Simulation summary

The Mg$_{\mathrm{Hf}}$ defect in monoclinic hafnium oxide (M$_{tot}$ = 0 μ_B at q = 0, M$_{tot}$ = 1 μ_B at q = -1) was studied in HSE06 + one-dimensional multiphonon theory (remark: one charge is never the lowest (negative U); the carrier changes its orbital on the way; one vibration describes it poorly; the host also self-traps holes; other routes probably dominate; such values missed their lab check badly, and real capture can be far faster), where its direct multiphonon capture cross-section at 300 K (hole capture at charge -1) equals 1.6e-21 cm², its direct multiphonon capture cross-section at 450 K (hole capture at charge -1) equals 7.3e-19 cm², its direct multiphonon capture coefficient at 300 K (hole capture at charge -1) equals 1e-14 cm³/s and its activation energy of the capture cross-section near 300 K (hole capture at charge -1) equals 0.47 eV. AlEt3 adsorbed on amorphous SiO2 with 4.1 Si-CH3 per nm² (associative (non-dissociative) adsorption at 0.69 nm⁻²) was studied in HSE06-D3//r2SCAN+rVV10 (remark: not checked against measurements; one small patch, and a learned potential made the glass; counts from the monomer, though the vapour can be largely dimers; at best metastable, as a reacted form is lower in r2SCAN+rVV10), where its adsorption energy (negative if bound) equals -1.06 eV. Within DFT (r2SCAN), layered hexagonal GaN doped with 16.7 cat% La, held flat (σ = 0, single SQS configuration, Ga$_{40}$La$_{8}$N$_{48}$) (remark: not checked against measurements) is found to have a lattice constant a of 3.430 Å and a lattice constant c of 5.119 Å. Within r2SCAN+rVV10, an Al atom (in CH3AlCl; bonded to C and Cl, and to 2 O of the surface) of reacted AlMe2Cl (split into CH3AlCl (on O) and CH3 (on O)) on pristine surface of amorphous InGaZnO$_{4}$ (areal coverage of 0.86 per square nanometer) (remark: one small patch, and a learned potential made the glass; other products may be lower) is found to have a bond length Al-C of 1.93 Å, a bond length Al-Cl of 2.20 Å, a shortest bond length Al-O (to the surface) of 1.79 Å, a longest bond length Al-O (to the surface) of 1.82 Å and a height above the adsorbate-free surface's top heavy atom of 0.2 Å. Within rev-vdW-DF2, atomic H adsorbed on Ru(0001) precovered with 1.3 dmbd per nm² (1.59 nm² cell, dmbd: 2,3-dimethylbutadiene) (remark: this method missed its lab check on clean surfaces; the clean surface's cell may differ in width) is found to have a change in adsorption energy from the clean surface (positive if weaker) of 0.02 eV. NH3 adsorbed on bare Co(0001) (coverage 1.19 per nm², intact) was studied in RPBE (remark: the same calculation in r2SCAN+rVV10 missed its lab check), where its adsorption energy (negative if bound) equals -0.43 eV. Within r2SCAN+rVV10, the reaction Al-O + H2 → Al-H + H-O of one molecule with one Al-O bond in Al$_{2}$O$_{3}$ in the amorphous state (breaking one 1.83 Å bond picked so that both TS and product lie low in energy, where the target Al has 5 bonds to O and the outgoing O has 3 to Al, the breaking one meeting the others at 118° and 148°) (remark: barely checked against measurements; a learned potential made the glass; other bonds change too; probably about 0.2 eV too low, to judge by coupled cluster on molecules; the search is unsure in glasses with a metal; includes a lasting rearrangement of the glass) is found to have a transition-state energy (relative to the free gas and the empty glass) of 0.54 eV. Within optB88-vdW//rev-vdW-DF2, the net ALD reaction MoCl$_{5}$(g) + 5/2 SiH$_{4}$(g) → Mo(s) + 5 H$_{2}$(g) + 5/2 SiCl$_{2}$(g) (remark: this method missed its lab check, putting depositions too far uphill) is found to have an electronic reaction energy of 0.40 eV, a reaction free energy with each gas at 1 bar (200 °C) of -2.31 eV, a reaction free energy with each gas at 1 bar (300 °C) of -2.81 eV and a reaction free energy with each gas at 1 bar (400 °C) of -3.33 eV.